DFT results

r²SCAN ΔSCF on HSE06 geometries run on amorphous Al2O3 with an amorphous HfO2 overlayer, O atom (bonded to 3 Hf at 2.06 to 2.12 Å; 1.5 Å from the defect's centre; 5.9 Å into the amorphous HfO2 from the interface) at interstitial H (charge +1; 4.7 Å into the amorphous HfO2 from the interface) in a stack (remark: atoms' shifts narrowly missed their lab check; one small model of the interface) finished: O 1s binding energy shift relative to the average inside the defect-free amorphous HfO2 = 0.29 eV
r2SCAN run on amorphous In-Ga-Zn oxide (In:Ga:Zn = 1:2:1), O atom (bonded to 2 In and 1 Ga; 3.76 Å from the defect) at an O vacancy holding one H (charge +1; as H on metal; the missing O was bonded to 1 In, 1 Ga and 1 Zn; nearest metals Ga at 1.8 Å, In at 2.1 Å, Zn at 2.5 Å, Ga at 2.8 Å and Zn at 3.4 Å) (remark: not checked against measurements; a learned potential made the glass; without the cell's charged background, about 0.2 eV higher per unit of positive charge; with the core hole its sign may differ) finished: ΔEB(O 1s, initial state) with respect to the pristine-film O average = 0.32 eV, initial-state O 1s core-level shift (CLS) from the same atom's binding energy in the pristine structure = 0.01 eV
scalar-relativistic r²SCAN run on isolated neutral Bi–Bi atom pair, vs. Ecm, classical scattering on the repulsive part of V(r), lowest state found (remark: not checked against measurements) finished: elastic momentum-transfer cross section Qm at 100 eV = 6.58 Å², elastic momentum-transfer cross section Qm at 300 eV = 4.40 Å², elastic momentum-transfer cross section Qm at 1000 eV = 2.62 Å², elastic momentum-transfer cross section Qm at 3000 eV = 1.49 Å²
PBEsol run on amorphous SiO2 with 4.1 OH per nm², band of the antisymmetric deformation of CH3 bonded to Si (4 modes per cell) at the reacting site before the step O-H* + O-SiMe2(NMe2)* → (O)2SiMe2* + HNMe2 (earlier: SiMe2(NMe2)2 binds at O-H and loses NMe2 as HNMe2), 1.5 nm² cell (remark: such values missed their lab check in r2SCAN+rVV10; one small patch, and a learned potential made the glass) finished: intensity-weighted ⟨ν̃_harm⟩ = 1379 cm^-1
one-shot HSE06 on r²SCAN+rVV10 orbitals and geometries run on substrate-free HfO2 film with a thickness of 8 cation layers, cut parallel to the (011) plane of the polar Pca21 crystal, polar axis: c, adsorbed HF: 3 per face, cell area: 37 Å² (remark: not checked against measurements; sensitive to the arrangement of H; the k-mesh can miss a band edge) finished: bulk-referenced electron affinity (positive polarization face) = 1.29 eV, electron affinity of the P− face measured from the bulk EC = 3.05 eV
r2SCAN run on regular Si-Si bond with added 2 F near the interface of nitrided SiO2 on Si(001), depth in Si = 1.2 Å, relative to interface 1 (remark: one site in one model; not checked against measurements) finished: ΔE_pass (molecular F2 reference, EF at Si midgap, negative if exothermic) = -7.92 eV, passivation reaction energy (negative if exothermic) from 2 HF, releasing H2 (Fermi level at mid-gap of Si) = -2.29 eV
scalar-relativistic ωB97M-V run on Tc + Ir system (two neutral atoms in free space), lowest state identified, atoms colliding head-on, vs. initial relative kinetic energy (remark: not checked against measurements) finished: r_min at 300 eV = 0.954 angstrom, r_min at 1000 eV = 0.726 angstrom, r_min at 3000 eV = 0.533 angstrom
scalar-relativistic MP2 run on an isolated pair of neutral Pb and Bi atoms, lowest electronic state found, head-on collision, by centre-of-mass energy (remark: not checked against measurements) finished: r_min at 300 eV = 1.094 angstrom
LDA + Kubo-Greenwood on PBEsol geometries run on Ti (titanium) (P63/mmc, no. 194), randomly placed Al atoms on Ti sites, concentration of 12.0 per 100 host sites, no thermal vibrations, isotropic average (remark: not checked against measurements) finished: ρ0 = 135 μΩ cm, specific residual resistivity of the defects ρ0/c = 11 μΩ cm per % of sites
optB88-vdW//r²SCAN+rVV10 run on bare C54-phase TiSi2(001), reaction MoCl5 → MoCl4* + Cl* at a full inhibitor layer of aniline (bound by aniline → C6H6N* + H*; 4.5 per nm²), less one molecule per cell,, simulation cell cross-section 1.57 nm² (remark: not checked against measurements; from a constrained structure, not a true saddle; the inhibitors move aside, over an unknown barrier; the slab has a lower form) finished: ΔE‡ relative to the separated reactants = -2.18 eV, activation barrier relative to the adsorbed state = 0.13 eV, ΔETS, inhibited minus uninhibited surface, each at its best site = 4.61 eV
PBEsol run on WSi2 (I4/mmm), Cu on W's site (remark: not checked against measurements) finished: E_f − E_f,min for Cu sites, W-rich limit bounded by zero native defect formation energy = 5.59 eV, E_f − E_f,min for Cu sites, Si-rich limit bounded by zero native defect formation energy = 0.00 eV, ΔEf relative to the most stable Cu site (midpoint chemical potentials) = 1.65 eV
ωB97M(2)//PBE0-D3(BJ) run on gas-phase reaction Al(dmap)(CH3)2 → Al(CH3N(CH3)CHCH(CH3)O)(CH3) + CH4, dmap: 1-dimethylamino-2-propoxide (remark: not checked against measurements) finished: reaction enthalpy ΔrH at T = 298 K = 162.1 kJ/mol
r2SCAN run on reduced-density amorphous InGaZnO4 (ρ = 4.75 g cm⁻³), Zn atom (bonded to 4 O; 2.61 Å from the defect) at interstitial H (charge +1; as a hydroxyl; nearest metals Zn at 2.5 Å, In at 2.6 Å, Ga at 2.6 Å, Zn at 2.6 Å and Zn at 2.8 Å) (remark: such values missed their lab check; a learned potential made the glass; includes a lasting rearrangement of the glass) finished: electric quadrupole interaction constant C_Q(⁶⁷Zn) = 23.6 MHz, quadrupole asymmetry parameter η = 0.81
r²SCAN with HSE06 band edges run on cuprite (red copper oxide), F substituting for O (F_O), under the most favourable growth conditions for the dopant, Δμ_F = -2.8 eV and Δμ_O = -1.57 eV relative to the elemental phases (remark: not checked against measurements) finished: E_form at the VBM (q = +1) = 1.56 eV, E_form at the VBM (q = 0) = 1.58 eV, E_form at the VBM (q = -1) = 2.58 eV, defect formation energy with EF halfway between the VBM and CBM = 1.56 eV
ωB97M-V/SMD//B3LYP-D4 run on reaction CH3C(O)OOH + GeH2(OH)(SnH3) → CH3COOH + GeH2(OH)(OSnH3) in aqueous solution, un-ionized molecules at 1 M in pure water, without explicit solvation (remark: checked against only a few measurements) finished: ΔrG(25 °C) = -361.9 kJ/mol, electronic reaction energy = -366.1 kJ/mol
scalar-relativistic ωB97M-V run on an isolated pair of neutral Sc and Pb atoms, lowest electronic state found, head-on collision, by centre-of-mass energy (remark: not checked against measurements) finished: r_min at 300 eV = 0.895 angstrom, r_min at 1000 eV = 0.649 angstrom, r_min at 3000 eV = 0.4591 angstrom